Compound  Space group  Case  Theory  Remark  Result
Cl/Mo$_3$Si(110) (Si-terminated surface)  -  1.5 Cl/nm², most stable site  BEEF-vdW on rescaled rev-vdW-DF2 geometries  the same calculation in rev-vdW-DF2 missed its lab check on pure metals  E$_{ads}$ of Cl vs. HCl(g) − ½ H$_2$(g), negative if exothermic -0.90 eV
solid Ca(C14H23)2(thf) (C14H23 has SMILES CC(C)c1cc(C(C)C)c(C(C)C)[cH-]1)  -  molecular crystal, space group C2/c, 2 formula units per primitive cell, hypothetical packing copied from the Sr analogue  rev-vdW-DF2  this method missed its lab check on differences between like compounds; probably too high, as the crystal has no thermal expansion or disorder  ΔS$_{subl}$ (T = 298 K, P = 1 bar) 269 J/(mol K)
Ti$_2$AlC  #194  one Cl atom captured by the Ti monovacancy, Cl coordinated by 3 Ti, one Al displaced from its lattice site onto the Ti sublattice, vacancy formation energy included, Cl from HCl releasing H$_2$, elemental Ti reference  RPBE on rescaled r2SCAN geometries  not checked against measurements  dissolution energy neglecting zero-point vibrations 2.83 eV; heat of solution with the ZPE correction calculated in r2SCAN 2.82 eV
shorted FeCAP made of (001)-oriented Pca21 Hf$_{0.5}$Zr$_{0.5}$O$_2$ and Rh(110) electrodes  -  8 cation planes thick, ordered alloy, fcc Rh strained to fit the film, abrupt single-domain model, polarization counted from cubic fluorite, polarized from bottom to top, with one O moved from the film's outermost layer into the electrode at the bottom interface, one per 79 Å², neutral cell  RPBE on r2SCAN+rVV10 geometries  the same calculation in r2SCAN+rVV10 missed its lab check; an electrode reconstructed; the defect may be spread over several sites  reaction energy for oxygen transfer from the film into the electrode 3.40 eV
N vacancy near the interface of Si$_3$N$_4$ on the polar faces of GaN  -  interface 2, GaN (000-1) (N face)/amorphous Si$_3$N$_4$, d = 2.2 Å into the Si$_3$N$_4$, site bonded to 3 Si atoms  TASK  one site in one model; a metastable level in HSE06; a nearby site is lower; a lower state of another sort isn't counted; its rebonding leaves an atom further out short of a bond; not converged with the cell's size; the same calculation in HSE06 missed its lab check  E$_t$ − E$_v$ (+3/+2), GaN 1.43 eV
alpha-Al2O3  R-3c  Na on Al's site, net spin 1 μB at charge -1 and 0 μB at charge -2  HISS  such values missed their lab check  vertical emission energy for radiative capture of an electron by the defect in charge state -1 5.76 eV; vertical photoionization energy for electron emission from charge state -2 8.94 eV; vertical emission energy for radiative hole capture at charge state -2 0.51 eV; E$_{abs}$ for hole photoemission to the valence band from q = -1 (vertical) 3.68 eV
diamond-cubic Ge  Fd-3m  S on Ge's site next to Sn on Ge's site, net spin 0 μB at charge +2 and 1 μB at charge +1  DD-r2SCAN  such values missed their lab check  vertical emission energy for radiative capture of an electron by the defect in charge state +2 0.44 eV; vertical photoionization energy for electron emission from charge state +1 0.51 eV; vertical emission energy for radiative hole capture at charge state +1 0.19 eV; E$_{abs}$ for hole photoemission to the valence band from q = +2 (vertical) 0.26 eV
porous OSG (SiCOH) with CH3/Si = 2/3 (Si$_{27}$C$_{18}$O$_{45}$H$_{54}$ cell)  -  reaction Si-O + CH3OH → Si-OCH3 + H-O of one molecule with one Si-O bond, at one 1.63 Å bond picked for a low product, with the attacked Si bonded to 3 O and 1 C, and the leaving O to 2 Si at an angle of 138° to the bond, in the product  r2SCAN+rVV10  the glass is a bond-switching model  Si···O separation of the attacked centre and the leaving atom 3.70 Å; r(Si_attacked–O_molecule) 1.65 Å; d(O_molecule–H_transferred) 1.73 Å; r(leaving O···transferred H) 0.98 Å
Al$_3$Hf  #139  unsupported (112) film with a thickness of 2.35 nm, made, D022-type, 10 atomic planes  r2SCAN  -  separation of atomic planes 1 and 2 from the top after relaxation 2.327 Å; separation of atomic planes 2 and 3 from the top after relaxation 2.353 Å; separation of atomic planes 3 and 4 from the top after relaxation 2.349 Å
zincblende GaP  #216  vacancy–sulfur complex (VGa–SP), q = 0, S = 1, approx. C3v  PBEsol on HSE06 geometries  such values missed their lab check; not corrected for spin contamination  spin-spin contribution to the zero-field splitting D 728 MHz; magnitude of the zero-field splitting parameter E (spin-spin contribution only) 0.00 MHz
reaction CCHCH$_2$CHCCHCH$_2$CO* + O* → CCHCH$_2$CHCCHCHCO* + OH* on the Pt(111) surface  -  -  optB88-vdW//rev-vdW-DF2  the same calculation in rev-vdW-DF2 missed its lab check  activation energy E$_a$ (reference: reactants adsorbed separately) 1.22 eV
amorphous Ga-Zn oxide (Ga:Zn = 1:2)  -  O atom (neighbours Ga at 1.77 Å (which has 3 O), Zn at 1.98 Å (4 O), Zn at 2.04 Å (4 O); 3.35 Å from the defect) at an O vacancy (charge +2; the missing O was bonded to 1 Ga and 2 Zn; nearest metals Zn at 1.7 Å, Ga at 2.6 Å, Zn at 3.1 Å, Zn at 3.2 Å and Ga at 3.3 Å)  LAK ΔSCF on r2SCAN geometries  not checked against measurements; a learned potential made the glass; without the cell's charged background, about 0.2 eV higher per unit of positive charge  E$_B$(O 1s) − ⟨E$_B$(O 1s, defect-free film)⟩ 0.60 eV
oxygen vacancy with F added, close to the interface between SiO$_2$ and Si(001) (model 3)  -  at a depth of 1.8 Å in amorphous SiO$_2$ from interface 1  HSE06  one site in one model; not checked against measurements  binding energy of F referenced to interstitial F (5.2 Å into the amorphous SiO$_2$), Fermi energy at the VBM of Si, positive = bound 2.57 eV; E$_b$,F (positive if bound) w.r.t. interstitial F 5.2 Å into amorphous SiO$_2$ at mid-gap E$_F$ of Si 1.44 eV
WSi2  I4/mmm  H migration by the interstitial mechanism  r2SCAN  not checked against measurements  activation barrier for 3D migration neglecting zero-point vibrational energy 0.73 eV; 3D migration energy barrier E$_m$ with zero-point correction 0.69 eV
reaction Si2Cl6* → SiCl2SiCl3* + Cl* on Si-terminated IrSi(011) (axes b < a < c) precovered with 2.5 CH2CHCH2 per nm²  -  1.57 nm² surface supercell  harmonic transition-state theory on rev-vdW-DF2  this method missed its lab check on clean surfaces' barriers; the barrier may be too high, as the path starts above the reactants' lowest state; may be too fast, as any rise to the separated fragments isn't counted  log10 of the forward rate coefficient in s⁻¹ at 200 °C 0.2; log10 of the forward rate coefficient in s⁻¹ at 300 °C 2.3; log10 of the forward rate coefficient in s⁻¹ at 400 °C 3.8; base-10 logarithm of the reaction probability per incident gas molecule at 300 °C, if not blocked by the layer -10.6
hydroxylated (-111) surface of monoclinic HfO$_2$ with 2.3 terminal OH/nm² and 2.3 bridging OH/nm²  -  band of the skeletal bend at C bonded to C and two O (mixed with the skeletal bend at C bonded to C and three F; one mode per cell) at the reacting site after the step OH* + CF3COOH → O2CCF3* + H2O, 1.3 nm² supercell  r2SCAN+rVV10  not checked against measurements; the product may have lower forms  per-cell infrared absorption intensity for light polarized normal to the surface 0.4 km/mol
substrate-free Hf$_{0.5}$Zr$_{0.5}$O$_2$ film 6 cation layers thick, cut parallel to the (101) plane of the tetragonal P42/nmc crystal  -  hkl in the 3.6 × 3.6 × 5.2 Å setting, alternating-plane Hf/Zr ordering, unpassivated, 2 Dy-substituted Hf sites and 1 O vacancy per 45 Å² cell, dopants in the first cation layer from the surface  r2SCAN+rVV10  not checked against measurements; the doped film is only metastable; the k-mesh can miss a band edge; 4f levels left out  E$_{vac}$ − E$_{VBM}$ at the surface closest to the dopants 6.93 eV; ionisation potential of the surface furthest from the dopants 7.06 eV; electron affinity χ on the dopant side 2.65 eV; electron affinity of the far surface 2.77 eV; calculated bandgap (counting any surface states) 4.29 eV
amorphous-phase InGaZnO$_4$  -  reaction In-O + H2 → In-H + H-O of one molecule with one In-O bond, at one 2.09 Å bond chosen for a low-lying TS, where the attacked In has 5 O neighbors and the leaving O has 1 Zn and 2 In, at 93° and 132° to the bond  transition-state theory on r2SCAN+rVV10  not checked against measurements; a learned potential made the glass; other bonds change too; may be several orders of magnitude too high; the search is unsure in glasses with a metal; reducing the cations instead may be far more favourable; includes a lasting rearrangement of the glass; no tunnelling or back reaction  common logarithm of the rate per bond in s⁻¹ at sorption equilibrium with 1 bar of gas at 25 °C -3.4
bcc W Σ3 (111)[1-10] symmetric tilt GB with Al at the boundary  -  substitutional (W replaced), solute loading 1.44 atoms per nm²  r2SCAN + Landauer transport  this method missed its lab check on pure metals' clean boundaries; the functionals differ widely on the added resistance; may not be converged  added area-specific resistance vs. the undoped boundary 0.15 fΩ m²; resistance-area product 1.62 fΩ m²; R̄ 57.8 %; Landauer conductance per unit cross-sectional area 0.3574 ×10¹⁵ S/m²
exchange reaction RuH$_2$Cl$_2$(g) + AlH$_3$(g) → RuH$_3$Cl(g) + AlH$_2$Cl(g)  -  -  ωB97X-D3(BJ)  -  d(Al–Cl) of the new bond in the second product 2.10 Å; Al-Cl Mayer BO (bond formed, product 2) 1.18; charge on the aluminum centre in the second product by Hirshfeld partitioning 0.52 e
clean cubic TaN(100) in a distorted geometry  -  C atom (bonded to H, N and 2 C; one of 2 alike) of intact adsorbed SiH3(NiPr2), adsorption density 0.65 nm⁻²  RPBE ΔSCF on r2SCAN+rVV10 geometries  not checked against measurements; the thin slab distorts; the surface is metastable, as it has a lower form; the slab is probably too thin, so it may be 0.4 eV off; at best metastable, as a reacted form is lower; the hole is probably overscreened in this small cell  core-level C 1s binding-energy shift (relative to C bonded to H, N and 2 C in gaseous SiH3(NiPr2), after adding the adsorbate-free surface's work function) -1.52 eV
the aqueous oxidation of the Si-Si bond of SiF3-SiH2CH3 (a cluster model of carbon-doped silicon) by HO2⁻  -  3 further explicit waters, etchant at 1 mol/L, multistep oxidation  r2SCAN-D4/SMD//B3LYP-D4  this method missed its lab check  relative Gibbs energy of the pre-reactive complex (25 °C, separated reactants as zero) 16.0 kJ/mol; free energy of the adduct intermediate relative to the isolated reactants at 25 °C -48.8 kJ/mol; Gibbs free energy change from the free reactants to the second transition state (Si–O bond forms as the Si–Si and O–O bonds break) at 25 °C -48.3 kJ/mol; G$_{rel}$ of the product complex (25 °C, reference: infinitely separated reactants) -600.4 kJ/mol
the reaction cyclo[C(CHCH2)CHCHCHCH]* → cyclo[C(CCH2)CHCHCHCH]* + H* on Ru/Si-terminated CsCl-type RuSi(110) precovered with 14.4 Si per nm²  -  0.97 nm² cell  harmonic transition-state theory on RPBE//rev-vdW-DF2  the surface itself rearranges; the barrier may be too high, as the path starts above the reactants' lowest state; the layer rearranges into a higher form than its reference, and a lower one may exist  log10 k$_b$ (s⁻¹ per site, unit coverages) at 300 °C 1.8
siloxane-terminated α-quartz SiO$_2$(0001), bare  -  etch step (*O)3SiF + HCl(g) → (*O)2SiClF + *OH (HCl breaking the Si-O back bond; once the site has reacted with 1 HF), 1.44 nm² supercell  HSE06-D3(BJ)//r2SCAN+rVV10 with a ωB97M-V cluster correction  not checked against measurements  adsorption energy of the pre-reaction complex (negative if exothermic) -0.23 eV; ΔE (separated reactants → product) 0.82 eV